Computed values

InAl2P3 (Imm2) was studied in r2SCAN+rVV10, where its magnetic moment equals 0.0 μB/atom.

Within r2SCAN meta-GGA, Y2FeCo2 (Immm) is found to have a magnetic moment of 0.0 μB/atom.

Within r2SCAN meta-GGA, 2H-SiC (P63mc) is found to have a magnetic moment of 0.0 μB/atom.

D019 Ni3Sn was studied in r2SCAN meta-GGA, where its magnetic moment equals 0.0 μB/atom.

Within r2SCAN meta-GGA, Fe5CoGa2 (Pbam) is found to have a magnetic moment of 1.8 μB/atom.

Sc3PbN (Pm-3m) was studied in r2SCAN meta-GGA, where its magnetic moment equals 0.0 μB/atom.

Within r2SCAN meta-GGA, Hf4CN3 (R-3m) is found to have a magnetic moment of 0.0 μB/atom.

Within r2SCAN+rVV10, Ag2GeTe3 (Imm2) is found to have a magnetic moment of 0.0 μB/atom.

Within r2SCAN+rVV10, YTe2 (P4/nmm) is found to have a magnetic moment of 0.0 μB/atom.

Within r2SCAN meta-GGA, Zr7N8 (P-1) is found to have a magnetic moment of 0.0 μB/atom.

Within r2SCANh, NiTeO4 (P21/c) is found to have a magnetic moment of 0.0 μB/atom.

Sc4PdPt2 (I4/mmm) was studied in DFT (PBEsol) (remark: the magnetic order is undecided), where its magnetic moment equals 0.2 μB/atom.

Zn2SnS4 (I-4) was studied in r2SCAN meta-GGA, where its magnetic moment equals 0.0 μB/atom.

α-Ga4GeO8 was studied in r2SCAN meta-GGA, where its magnetic moment equals 0.0 μB/atom.

Within r2SCAN meta-GGA, La8Pb5Ge (I-4) is found to have a magnetic moment of 0.0 μB/atom.

Within r2SCAN meta-GGA, Mo4FeB3 (I4/mcm) is found to have a magnetic moment of 0.0 μB/atom.

Ti2GaGe3 (Amm2) was studied in r2SCAN meta-GGA, where its magnetic moment equals 0.0 μB/atom.

Within r2SCAN meta-GGA, V3GaC2 (P63/mmc) is found to have a magnetic moment of 0.0 μB/atom.

Rh3Ir5 (P4/mmm) was studied in r2SCAN meta-GGA, where its magnetic moment equals 0.0 μB/atom.

Within r2SCAN meta-GGA, YZrN2 (R-3m) is found to have a magnetic moment of 0.0 μB/atom.

BaBiO3 (barium bismuthate) (Pm-3m) was studied in r2SCAN meta-GGA, where its magnetic moment equals 0.0 μB/atom.

Within r2SCAN meta-GGA, pretulite (scandium orthophosphate) is found to have a magnetic moment of 0.0 μB/atom.

Within r2SCAN meta-GGA, Sc2Si2O7 (P21/c) is found to have a magnetic moment of 0.0 μB/atom.

Within r2SCAN meta-GGA, V3GaC (Cmcm) is found to have a magnetic moment of 0.0 μB/atom.

Within r2SCAN meta-GGA, alpha-ThSi2-type LaSi2 (I41/amd) is found to have a magnetic moment of 0.0 μB/atom.

Within r2SCAN+rVV10, V6AlGe (Pm-3) (remark: the magnetic order is undecided) is found to have a magnetic moment of 0.3 μB/atom.

Ti6AlSi (P-6m2) was studied in r2SCAN meta-GGA, where its magnetic moment equals 0.0 μB/atom.

VAs2 (vanadium diarsenide) (C2/m) was studied in r2SCAN meta-GGA, where its magnetic moment equals 0.0 μB/atom.

Hf8N5 (P-4m2) was studied in r2SCAN meta-GGA, where its magnetic moment equals 0.0 μB/atom.

Within r2SCAN meta-GGA, Ta3Al2C (P4132) is found to have a magnetic moment of 0.0 μB/atom.

Within r2SCAN meta-GGA, TiNbC2 (R-3m) is found to have a magnetic moment of 0.0 μB/atom.